HSE06 on r2SCAN geometries gives an H atom (neighbours Ga at 1.72 Å (which has 3 O), Zn at 1.77 Å (3 O); nearest O at 2.77 and 2.86 Å) at an O vacancy holding one H (charge +1; as H on metal; the missing O was bonded to 1 Ga and 2 Zn; nearest metals Ga at 1.9 Å, Zn at 2.0 Å, Zn at 2.3 Å, In at 3.0 Å and Ga at 3.4 Å) in amorphous InGaZnO_x (In/Ga/Zn molar ratio 5/1/3) (remark: such values missed their lab check, which had only other elements; a learned potential made the glass) a quadrupole coupling C_Q of ²H of 0.062 MHz and a field-gradient asymmetry η of 0.35. HSE06 on r2SCAN geometries gives an H atom (neighbours Ga at 1.66 Å (which has 2 O), Ga at 1.86 Å (4 O); nearest O at 2.31 and 2.52 Å) at an O vacancy holding one H (charge -1; as H on metal; the missing O was bonded to 4 Ga; nearest metals Ga at 1.9 Å, Ga at 2.1 Å, Ga at 2.2 Å, Ga at 2.3 Å and Ga at 3.2 Å) in amorphous Ga2O3 (remark: such values missed their lab check, which had only other elements; a learned potential made the glass; metals trap two of the electrons, and in HSE06 such forms are almost never as stable as charge +1) a quadrupole coupling C_Q of ²H of 0.060 MHz and a field-gradient asymmetry η of 0.58. LAK on r2SCAN geometries gives an H atom (of a hydroxyl; nearest O at 0.968 and 2.80 Å; its O has Zn at 2.00 Å (which has 3 O), Zn at 2.04 Å (5 O)) at interstitial H (charge -1; as a hydroxyl; nearest metals Zn at 2.5 Å, Zn at 2.5 Å, Zn at 3.2 Å, Ga at 3.6 Å and In at 3.6 Å) in a-InGaZnO4 at a low density of 4.75 g/cm³ (remark: such values missed their lab check, which had only other elements; a learned potential made the glass; metals trap two of the electrons, and in HSE06 such forms are almost never as stable as charge +1) a quadrupole coupling C_Q of ²H of 0.302 MHz and a field-gradient asymmetry η of 0.03. DFT (r2SCAN) predicts that an H atom (of a hydroxyl; nearest O at 0.978 and 2.22 Å; its O has In at 2.27 Å (which has 6 O), In at 2.33 Å (6 O)) at interstitial H (charge +1; as a hydroxyl; nearest metals In at 2.6 Å, In at 2.8 Å, In at 2.9 Å, In at 3.2 Å and In at 3.3 Å) in amorphous In2O3 (remark: such values missed their lab check, which had only other elements; a learned potential made the glass) has a quadrupole coupling C_Q of ²H of 0.266 MHz and a field-gradient asymmetry η of 0.04. HSE06 on r2SCAN geometries gives an H atom (of a hydroxyl; nearest O at 0.999 and 1.67 Å; its O has Ga at 1.97 Å (which has 4 O), Zn at 2.09 Å (4 O), In at 2.52 Å (4 O)) at interstitial H (charge -1; as a hydroxyl; nearest metals Ga at 2.4 Å, Zn at 2.6 Å, In at 2.7 Å, In at 2.7 Å and Zn at 3.0 Å) in amorphous In-Ga-Zn oxide (In:Ga:Zn = 1:3:6) (remark: such values missed their lab check, which had only other elements; a learned potential made the glass; metals trap two of the electrons, and in HSE06 such forms are almost never as stable as charge +1) a quadrupole coupling C_Q of ²H of 0.195 MHz and a field-gradient asymmetry η of 0.04. LAK on r2SCAN geometries predicts that an H atom (neighbours Ga at 1.62 Å (which has 4 O), Zn at 1.69 Å (2 O); nearest O at 2.42 and 2.52 Å) at an O vacancy holding two H (charge 0; as two H on metals; the missing O was bonded to 1 Ga and 3 Zn; nearest metals Zn at 1.6 Å, Ga at 1.9 Å, Zn at 1.9 Å, Zn at 3.0 Å and Zn at 3.2 Å) in amorphous Ga-Zn mixed oxide with a molar Ga-to-Zn ratio of 1:2 (remark: such values missed their lab check, which had only other elements; a learned potential made the glass) has a quadrupole coupling C_Q of ²H of 0.103 MHz and a field-gradient asymmetry η of 0.10. DFT (r2SCAN) gives an H atom (neighbours Zn at 1.69 Å (which has 3 O), In at 2.03 Å (5 O); nearest O at 2.42 and 2.56 Å) at an O vacancy holding two H (charge 0; as two H on metals; the missing O was bonded to 1 In, 1 Ga and 2 Zn; nearest metals Zn at 1.7 Å, Ga at 1.9 Å, Zn at 2.3 Å, In at 2.4 Å and Zn at 3.5 Å) in amorphous InGaZnO_x (In/Ga/Zn molar ratio 1/3/2) (remark: such values missed their lab check, which had only other elements; a learned potential made the glass) a quadrupole coupling C_Q of ²H of 0.056 MHz and a field-gradient asymmetry η of 0.02. DFT (r2SCAN) gives an H atom (neighbours In at 1.94 Å (which has 5 O), In at 2.09 Å (5 O); nearest O at 2.64 and 2.72 Å) at an O vacancy holding two H (charge +2; as one H on metal and a hydroxyl; the missing O was bonded to 3 In and 1 Zn; nearest metals In at 2.0 Å, Zn at 2.1 Å, In at 2.3 Å, In at 2.7 Å and Ga at 3.1 Å) in amorphous InGaZnO_x (In/Ga/Zn molar ratio 4/2/3) (remark: such values missed their lab check, which had only other elements; a learned potential made the glass) a quadrupole coupling C_Q of ²H of -0.026 MHz and a field-gradient asymmetry η of 0.79. DFT (r2SCAN) predicts that an H atom (neighbours Zn at 1.66 Å (which has 3 O), Zn at 1.77 Å (3 O); nearest O at 2.65 and 2.78 Å) at an O vacancy holding two H (charge 0; as two H on metals; the missing O was bonded to 4 Zn; nearest metals Zn at 1.9 Å, Zn at 2.0 Å, Zn at 2.1 Å, Zn at 2.1 Å and Zn at 3.7 Å) in amorphous InGaZnO_x (In/Ga/Zn molar ratio 1/1/4) (remark: such values missed their lab check, which had only other elements; a learned potential made the glass; includes a lasting rearrangement of the glass) has a quadrupole coupling C_Q of ²H of 0.051 MHz and a field-gradient asymmetry η of 0.47. LAK on r2SCAN geometries predicts that an H atom (of a hydroxyl; nearest O at 0.974 and 1.91 Å; its O has Ga at 1.97 Å (which has 5 O), Zn at 2.04 Å (5 O)) at interstitial H (charge -1; as a hydroxyl; nearest metals Ga at 2.4 Å, Zn at 2.4 Å, Ga at 2.7 Å, Ga at 2.8 Å and Ga at 2.8 Å) in amorphous Ga-Zn oxide (Ga:Zn = 1:1) (remark: such values missed their lab check, which had only other elements; a learned potential made the glass; metals trap two of the electrons, and in HSE06 such forms are almost never as stable as charge +1; includes a lasting rearrangement of the glass) has a quadrupole coupling C_Q of ²H of 0.258 MHz and a field-gradient asymmetry η of 0.10. HSE06 on r2SCAN geometries gives an H atom (neighbours Ga at 1.59 Å (which has 4 O), In at 2.01 Å (5 O); nearest O at 2.37 and 2.54 Å) at an O vacancy holding one H (charge -1; as H on metal; the missing O was bonded to 3 In and 1 Ga; nearest metals Ga at 1.7 Å, In at 1.8 Å, In at 2.5 Å, Ga at 3.6 Å and Ga at 3.7 Å) in amorphous In-Ga oxide (In:Ga = 1:1) (remark: such values missed their lab check, which had only other elements; a learned potential made the glass; metals trap two of the electrons, and in HSE06 such forms are almost never as stable as charge +1) a quadrupole coupling C_Q of ²H of 0.076 MHz and a field-gradient asymmetry η of 0.16. LAK on r2SCAN geometries predicts that an H atom (of a hydroxyl; nearest O at 0.996 and 1.68 Å; its O has Zn at 2.02 Å (which has 4 O), Zn at 2.09 Å (5 O), In at 2.17 Å (6 O)) at interstitial H (charge +1; as a hydroxyl; nearest metals Zn at 2.4 Å, In at 2.6 Å, Zn at 2.6 Å, Ga at 2.7 Å and In at 2.8 Å) in amorphous In-Ga-Zn oxide (In:Ga:Zn = 2:1:1) (remark: such values missed their lab check, which had only other elements; a learned potential made the glass; includes a lasting rearrangement of the glass) has a quadrupole coupling C_Q of ²H of 0.197 MHz and a field-gradient asymmetry η of 0.04.